Q: What does DFT-r2SCAN give for an In atom (bonded to 5 O; 3.23 Å from the defect) at an O vacancy (charge +2; the missing O was bonded to 1 In, 1 Ga and 1 Zn; nearest metals In at 2.2 Å, Ga at 2.4 Å, Zn at 2.7 Å, Zn at 2.8 Å and In at 3.2 Å) in glassy InGaZnO4 (remark: not checked against measurements; a learned potential made the glass; without the cell's charged background, about 0.2 eV higher per unit of positive charge; with the core hole its sign may differ)?
A: The initial-state chemical shift of the In 1s binding energy from its mean in the defect-free film is 0.23 eV and the defect-induced initial-state shift in the In 1s binding energy of the same atom is 0.28 eV.